Calculated properties

Crystal; Case; Method; Remark; Total electron-impact ionization cross section at 12 eV [Å²]; Total electron-impact ionization cross section at 15 eV [Å²]; Total electron-impact ionization cross section at 20 eV [Å²]; Total electron-impact ionization cross section at 30 eV [Å²]; Total electron-impact ionization cross section at 50 eV [Å²]; Total electron-impact ionization cross section at 70 eV [Å²]
gaseous BEt2Cl; name: chlorodiethylborane; binary-encounter-Bethe (BEB) theory on Hartree-Fock orbitals with an ωB97M-V threshold; not checked against measurements; 0.215; 1.48; 5.07; 10.4; 14.9; 15.8
gaseous B2Br4; name: diboron tetrabromide; binary-encounter-Bethe (BEB) theory on Hartree-Fock orbitals with an ωB97M-V threshold; not checked against measurements; 0.477; 3.03; 7.80; 13.6; 17.8; 18.2
gaseous GaCl3(PH3); name: trichloro(phosphine)gallium; binary-encounter-Bethe (BEB) theory on Hartree-Fock orbitals with an ωB97M-V threshold; not checked against measurements; 0.135; 2.02; 5.95; 11.2; 15.3; 16.1
gaseous RuF3(OH); name: trifluoro(hydroxo)ruthenium; binary-encounter-Bethe (BEB) theory on Hartree-Fock orbitals with an ωB97M-V threshold; "not checked against measurements; its ionization threshold is unsure; Hartree-Fock's electronic state may differ from DFT's; a ground state's spin is unsure"; 0.00408; 0.0978; 0.897; 3.35; 6.12; 7.33
gaseous TiMeF3; name: trifluoro(methyl)titanium; binary-encounter-Bethe (BEB) theory on Hartree-Fock orbitals with an ωB97M-V threshold; "not checked against measurements; Hartree-Fock's electronic state may differ from DFT's"; 0.0582; 0.310; 1.33; 3.97; 6.68; 7.75
gaseous MoO2Cl(OEt); name: chloro(ethoxo)dioxomolybdenum; binary-encounter-Bethe (BEB) theory on Hartree-Fock orbitals with an ωB97M-V threshold; "not checked against measurements; Hartree-Fock's electronic state may differ from DFT's"; 0.0576; 0.713; 3.52; 8.40; 13.1; 14.6
gaseous SiH3(OEt); name: ethoxysilane; binary-encounter-Bethe (BEB) theory on Hartree-Fock orbitals with an ωB97M-V threshold; not checked against measurements; 0.159; 0.935; 3.19; 6.84; 9.91; 10.6
gaseous RhO3; name: rhodium trioxide; binary-encounter-Bethe (BEB) theory on Hartree-Fock orbitals with an ωB97M-V threshold; "not checked against measurements; its ionization threshold is unsure; Hartree-Fock's electronic state may differ from DFT's; spin-contaminated"; 0.0188; 0.272; 1.41; 3.75; 6.17; 7.10
gaseous YCl3(NHMe2); name: trichloro(dimethylamine)yttrium; binary-encounter-Bethe (BEB) theory on Hartree-Fock orbitals with an ωB97M-V threshold; "not checked against measurements; Hartree-Fock's electronic state may differ from DFT's"; 0.143; 2.67; 7.39; 13.9; 19.3; 20.4
gaseous CoCl3; name: cobalt trichloride; binary-encounter-Bethe (BEB) theory on Hartree-Fock orbitals with an ωB97M-V threshold; "not checked against measurements; Hartree-Fock's electronic state may differ from DFT's"; 0.0331; 0.877; 3.68; 7.35; 10.5; 11.2
gaseous InCl2(NH2); name: amidodichloroindium; binary-encounter-Bethe (BEB) theory on Hartree-Fock orbitals with an ωB97M-V threshold; not checked against measurements; 0.196; 1.58; 4.42; 8.10; 11.4; 12.1
gaseous BH2(OiPr); name: isopropoxyborane; binary-encounter-Bethe (BEB) theory on Hartree-Fock orbitals with an ωB97M-V threshold; not checked against measurements; 0.101; 0.775; 3.14; 7.06; 10.5; 11.4
gaseous IrF2Cl2; name: dichlorodifluoroiridium; binary-encounter-Bethe (BEB) theory on Hartree-Fock orbitals with an ωB97M-V threshold; "not checked against measurements; its ionization threshold is unsure; Hartree-Fock's electronic state may differ from DFT's"; 0.0313; 0.581; 2.64; 6.37; 9.95; 11.1
gaseous H3PO3; name: phosphonic acid; binary-encounter-Bethe (BEB) theory on Hartree-Fock orbitals with an ωB97M-V threshold; not checked against measurements; 0.0658; 0.482; 1.68; 4.09; 6.52; 7.39
gaseous TaCl4Br; name: bromotetrachlorotantalum; binary-encounter-Bethe (BEB) theory on Hartree-Fock orbitals with an ωB97M-V threshold; "not checked against measurements; Hartree-Fock's electronic state may differ from DFT's"; 0.164; 1.80; 6.65; 12.9; 17.9; 18.9
gaseous SiCl3(OMe); name: trichloro(methoxy)silane; binary-encounter-Bethe (BEB) theory on Hartree-Fock orbitals with an ωB97M-V threshold; not checked against measurements; 0.0672; 1.13; 4.43; 9.50; 13.9; 15.0
gaseous ClO2; name: chlorine dioxide; binary-encounter-Bethe (BEB) theory on Hartree-Fock orbitals with an ωB97M-V threshold; "not checked against measurements; its ionization threshold is unsure"; 0.0464; 0.266; 0.982; 2.57; 4.26; 4.90
gaseous CoO(OH)2; name: dihydroxooxocobalt; binary-encounter-Bethe (BEB) theory on Hartree-Fock orbitals with an ωB97M-V threshold; "not checked against measurements; its ionization threshold is unsure; Hartree-Fock's electronic state may differ from DFT's"; 0.0342; 0.283; 1.45; 3.59; 5.88; 6.79
gaseous Ge(SiCl3)Cl3; name: trichloro(trichlorosilyl)germane; binary-encounter-Bethe (BEB) theory on Hartree-Fock orbitals with an ωB97M-V threshold; not checked against measurements; 0.177; 1.80; 7.24; 14.9; 21.1; 22.3
gaseous ScOBr; name: bromooxoscandium; binary-encounter-Bethe (BEB) theory on Hartree-Fock orbitals with an ωB97M-V threshold; "not checked against measurements; Hartree-Fock's electronic state may differ from DFT's"; 0.552; 2.25; 4.55; 7.14; 9.02; 9.35
gaseous GaBr3(OMe2); name: tribromo(dimethyl ether)gallium; binary-encounter-Bethe (BEB) theory on Hartree-Fock orbitals with an ωB97M-V threshold; not checked against measurements; 0.773; 3.62; 8.41; 14.8; 19.9; 20.8
gaseous SO; name: sulfur monoxide; binary-encounter-Bethe (BEB) theory on Hartree-Fock orbitals with an ωB97M-V threshold; not checked against measurements; 0.178; 0.589; 1.44; 2.83; 4.05; 4.39
gaseous TaO2I; name: iododioxotantalum; binary-encounter-Bethe (BEB) theory on Hartree-Fock orbitals with an ωB97M-V threshold; "not checked against measurements; Hartree-Fock's electronic state may differ from DFT's"; 0.466; 1.95; 4.75; 8.19; 10.8; 11.3
gaseous In(OH)3; name: trihydroxoindium; binary-encounter-Bethe (BEB) theory on Hartree-Fock orbitals with an ωB97M-V threshold; not checked against measurements; 0.159; 1.03; 2.77; 5.46; 8.29; 9.31